Calculated properties

An O atom (neighbours Ga at 1.87 Å (which has 5 O), In at 2.04 Å (4 O), In at 2.07 Å (6 O); 2.73 Å from the defect) at interstitial H (charge -1; as H on metal; nearest metals Ga at 1.6 Å, In at 2.0 Å, In at 3.3 Å, Ga at 3.4 Å and Ga at 3.5 Å) in amorphous ternary oxide containing indium and gallium in a mole ratio of 1 to 5 was studied in r²SCAN (remark: such values missed their lab check; a learned potential made the glass; usually not the lowest form at this charge), where its C_Q(¹⁷O) equals 6.14 MHz and its η (EFG) equals 0.28.

An O atom (neighbours Ga at 1.86 Å (which has 4 O), In at 2.02 Å (4 O), In at 2.34 Å (5 O); 1.7 Å from the defect) at an O vacancy (charge +2; the missing O was bonded to 2 In and 1 Ga; nearest metals In at 1.6 Å, Ga at 2.6 Å, In at 2.6 Å, Ga at 3.1 Å and Ga at 3.6 Å) in amorphous In-Ga oxide (In:Ga = 1:2) was studied in LAK on r2SCAN geometries (remark: such values missed their lab check; a learned potential made the glass; includes a lasting rearrangement of the glass), where its C_Q(¹⁷O) equals 6.75 MHz and its η (EFG) equals 0.20.

An O atom (bonded to 1 In, 1 Ga and 1 Zn; 3.68 Å from the defect) at interstitial H (charge +1; as a hydroxyl; nearest metals Zn at 2.5 Å, In at 2.7 Å, Zn at 2.7 Å, In at 2.8 Å and In at 3.5 Å) in In-Ga-Zn oxide (amorphous, 2:1:2 metal atomic ratio) was studied in HSE06 on r2SCAN geometries (remark: such values missed their lab check; a learned potential made the glass; includes a lasting rearrangement of the glass), where its C_Q(¹⁷O) equals 4.81 MHz.

An O atom (bonded to 1 In, 2 Ga and 1 Zn at 1.88 to 2.32 Å) in In-Ga-Zn oxide (amorphous, 2:3:1 metal atomic ratio) (defect-free quenched configuration #8) was studied in HSE06 on r2SCAN geometries (remark: such values missed their lab check; a learned potential made the glass), where its C_Q(¹⁷O) equals 2.41 MHz.

An O atom (bonded to 3 In and 1 Ga; 2.97 Å from the defect) at an O vacancy (charge +2; the missing O was bonded to 2 In and 1 Ga; nearest metals In at 2.3 Å, Ga at 2.3 Å, In at 2.4 Å, Ga at 3.2 Å and In at 3.4 Å) in amorphous ternary oxide containing indium and gallium in a mole ratio of 3 to 1 was studied in HSE06 on r2SCAN geometries (remark: such values missed their lab check; a learned potential made the glass; includes a lasting rearrangement of the glass), where its C_Q(¹⁷O) equals -2.93 MHz.

Within r²SCAN, an O atom (bonded to 2 In and 1 Zn at 2.03 to 2.13 Å) in amorphous ternary oxide containing indium and zinc in a mole ratio of 2 to 1 (defect-free quenched configuration #8) (remark: such values missed their lab check; a learned potential made the glass) is found to have a C_Q(¹⁷O) of -4.47 MHz and a η (EFG) of 0.78.

An O atom (bonded to 3 Ga; 3.09 Å from the defect) at interstitial H (charge -1; as a hydroxyl; nearest metals Ga at 2.4 Å, Ga at 2.5 Å, Ga at 2.6 Å, Ga at 2.6 Å and Ga at 2.9 Å) in a-Ga2O3 was studied in HSE06 on r2SCAN geometries (remark: such values missed their lab check; a learned potential made the glass; metals trap two of the electrons; includes a lasting rearrangement of the glass), where its C_Q(¹⁷O) equals 4.43 MHz.

Within HSE06 on r2SCAN geometries, an O atom (bonded to 3 In at 2.06 to 2.15 Å) in amorphous ternary oxide containing indium and zinc in a mole ratio of 5 to 1 (defect-free quenched configuration #3) (remark: such values missed their lab check; a learned potential made the glass) is found to have a C_Q(¹⁷O) of 5.40 MHz.

An O atom (bonded to 1 In, 1 Ga and 1 Zn; 2.79 Å from the defect) at an O vacancy with one H 4.4 Å away (charge +1; as H on metal; the missing O was bonded to 2 Ga and 1 Zn; the metals nearest to the vacant site are Ga at 1.8 Å, Ga at 2.0 Å, Zn at 2.7 Å, Zn at 2.9 Å and Zn at 3.2 Å) in amorphous InGaZnO4 generated with a cooling rate of 3 K/ps was studied in LAK on r2SCAN geometries (remark: such values missed their lab check; a learned potential made the glass), where its C_Q(¹⁷O) equals -4.47 MHz.

Within LAK on r2SCAN geometries, an O atom (neighbours Zn at 1.99 Å (which has 4 O), Zn at 2.00 Å (4 O), In at 2.09 Å (4 O), In at 2.23 Å (5 O); 2.73 Å from the defect) at interstitial H (charge -1; as H on metal; nearest metals In at 1.8 Å, Zn at 2.7 Å, In at 2.8 Å, Zn at 2.9 Å and Zn at 2.9 Å) in amorphous ternary oxide containing indium and zinc in a mole ratio of 1 to 5 (remark: such values missed their lab check; a learned potential made the glass; usually not the lowest form at this charge; includes a lasting rearrangement of the glass) is found to have a C_Q(¹⁷O) of 2.96 MHz and a η (EFG) of 0.42.

An O atom (bonded to 4 Ga at 1.83 to 2.34 Å) in amorphous Ga-Zn oxide (Ga:Zn = 5:1) (defect-free, quenched sample 8) was studied in r²SCAN (remark: such values missed their lab check; a learned potential made the glass), where its C_Q(¹⁷O) equals -3.70 MHz and its η (EFG) equals 0.58.

Within r²SCAN, an O atom (of a hydroxyl; neighbours In at 2.10 Å (which has 6 O), In at 2.26 Å (6 O), In at 2.32 Å (5 O); H at 0.975 Å; 0.98 Å from the defect) at two interstitial H from a split H2 (charge 0; as one H on metal and a hydroxyl; the metals nearest to either H are In at 1.9 Å, In at 2.0 Å, In at 2.5 Å, In at 2.6 Å and In at 2.7 Å) in amorphous In-Ga-Zn oxide (In:Ga:Zn = 10:1:1) (remark: such values missed their lab check; a learned potential made the glass) is found to have a C_Q(¹⁷O) of -5.47 MHz and a η (EFG) of 0.12.

Within r²SCAN, an O atom (bonded to 3 In; 3.42 Å from the defect) at interstitial H (charge +1; as a hydroxyl; nearest metals Zn at 2.5 Å, In at 2.6 Å, In at 2.6 Å, In at 3.3 Å and Zn at 3.4 Å) in In-Ga-Zn oxide (amorphous, 4:1:1 metal atomic ratio) (remark: such values missed their lab check; a learned potential made the glass) is found to have a C_Q(¹⁷O) of 3.76 MHz and a η (EFG) of 0.51.

An O atom (bonded to 3 In and 1 Zn; 2.74 Å from the defect) at an O vacancy (charge 0; the missing O was bonded to 2 In and 1 Ga; nearest metals In at 1.6 Å, Ga at 1.7 Å, In at 2.2 Å, In at 3.1 Å and Zn at 3.5 Å) in In-Ga-Zn oxide (amorphous, 3:1:1 metal atomic ratio) was studied in r²SCAN (remark: such values missed their lab check; a learned potential made the glass), where its C_Q(¹⁷O) equals 3.84 MHz and its η (EFG) equals 0.64.

Within HSE06 on r2SCAN geometries, an O atom (bonded to 3 In; 2.61 Å from the defect) at an O vacancy with one H 3.7 Å away (charge -1; as H on metal; the missing O was bonded to 1 In and 2 Ga; the metals nearest to the vacant site are In at 1.5 Å, In at 2.0 Å, In at 2.4 Å, In at 3.3 Å and Ga at 3.3 Å) in amorphous ternary oxide containing indium and gallium in a mole ratio of 1 to 1 (remark: such values missed their lab check; a learned potential made the glass; it may ionize in a larger cell; metals trap two of the electrons, and in HSE06 such forms are almost never as stable as charge +1) is found to have a C_Q(¹⁷O) of 5.50 MHz.

Within HSE06 on r2SCAN geometries, an O atom (bonded to 3 In and 1 Zn; 3.35 Å from the defect) at interstitial H (charge +1; as a hydroxyl; nearest metals In at 2.3 Å, In at 2.5 Å, In at 2.6 Å, Zn at 2.7 Å and In at 2.8 Å) in In-Ga-Zn oxide (amorphous, 3:2:1 metal atomic ratio) (remark: such values missed their lab check; a learned potential made the glass; the sign means little, as η is near 1) is found to have a C_Q(¹⁷O) of 2.81 MHz.

Within r²SCAN, an O atom (bonded to 2 In and 1 Ga; 3.47 Å from the defect) at interstitial H (charge -1; as a hydroxyl; nearest metals In at 2.1 Å, In at 2.4 Å, In at 2.4 Å, In at 2.7 Å and In at 2.8 Å) in amorphous ternary oxide containing indium and gallium in a mole ratio of 2 to 1 (remark: such values missed their lab check; a learned potential made the glass; the structure isn't a minimum in HSE06; it may ionize in a larger cell; metals trap two of the electrons, and in HSE06 such forms are almost never as stable as charge +1) is found to have a C_Q(¹⁷O) of 4.81 MHz and a η (EFG) of 0.27.

An O atom (bonded to 2 In and 1 Ga; 3.49 Å from the defect) at an O vacancy (charge +2; the missing O was bonded to 1 In and 2 Ga; nearest metals In at 1.8 Å, Ga at 2.2 Å, Ga at 2.5 Å, In at 3.2 Å and Ga at 3.5 Å) in In-Ga-Zn oxide (amorphous, 1:4:1 metal atomic ratio) was studied in r²SCAN (remark: such values missed their lab check; a learned potential made the glass; includes a lasting rearrangement of the glass), where its C_Q(¹⁷O) equals 5.28 MHz and its η (EFG) equals 0.34.

An O atom (bonded to 1 Ga and 2 Zn; 2.66 Å from the defect) at an O vacancy with one H 3.5 Å away (charge -1; as H on metal; the missing O was bonded to 2 Ga and 1 Zn; the metals nearest to the vacant site are Ga at 1.3 Å, Ga at 1.8 Å, Zn at 2.1 Å, Ga at 3.2 Å and Ga at 3.5 Å) in amorphous ternary oxide containing gallium and zinc in a mole ratio of 2 to 1 was studied in HSE06 on r2SCAN geometries (remark: such values missed their lab check; a learned potential made the glass; metals trap two of the electrons), where its C_Q(¹⁷O) equals -5.54 MHz.

Within HSE06 on r2SCAN geometries, an O atom (bonded to 2 In and 2 Zn at 1.89 to 2.26 Å) in In-Ga-Zn oxide (amorphous, 2:1:3 metal atomic ratio) (defect-free quenched configuration #3) (remark: such values missed their lab check; a learned potential made the glass) is found to have a C_Q(¹⁷O) of 1.15 MHz.

An O atom (bonded to 1 In, 1 Ga and 2 Zn; 3.32 Å from the defect) at an O vacancy (charge 0; the missing O was bonded to 1 Ga and 3 Zn; nearest metals Zn at 1.4 Å, Ga at 1.6 Å, Zn at 2.4 Å, Zn at 2.6 Å and Zn at 3.3 Å) in amorphous In-Ga-Zn oxide (In:Ga:Zn = 1:3:6) was studied in r²SCAN (remark: such values missed their lab check; a learned potential made the glass; includes a lasting rearrangement of the glass), where its C_Q(¹⁷O) equals 1.63 MHz and its η (EFG) equals 0.70.

Within HSE06 on r2SCAN geometries, an O atom (bonded to 2 Ga and 2 Zn at 1.85 to 2.08 Å) in amorphous ternary oxide containing gallium and zinc in a mole ratio of 1 to 1 (defect-free quenched configuration #4) (remark: such values missed their lab check; a learned potential made the glass) is found to have a C_Q(¹⁷O) of 2.15 MHz.

An O atom (bonded to 4 Zn; 3.21 Å from the defect) at an O vacancy (charge 0; the missing O was bonded to 1 Ga and 3 Zn; nearest metals Ga at 1.6 Å, Zn at 1.7 Å, Zn at 2.6 Å, Zn at 2.8 Å and Ga at 3.2 Å) in amorphous Ga-Zn oxide (Ga:Zn = 1:5) was studied in r²SCAN (remark: such values missed their lab check; a learned potential made the glass), where its C_Q(¹⁷O) equals 4.88 MHz and its η (EFG) equals 0.27.

An O atom (bonded to 1 In and 3 Zn; 3.32 Å from the defect) at interstitial H (charge -1; as a hydroxyl; nearest metals Zn at 2.2 Å, Zn at 2.5 Å, Zn at 2.6 Å, In at 2.8 Å and In at 2.9 Å) in amorphous ternary oxide containing indium and zinc in a mole ratio of 1 to 2 was studied in HSE06 on r2SCAN geometries (remark: such values missed their lab check; a learned potential made the glass; it may ionize in a larger cell; metals trap two of the electrons, and in HSE06 such forms are almost never as stable as charge +1; the sign means little, as η is near 1), where its C_Q(¹⁷O) equals -2.03 MHz.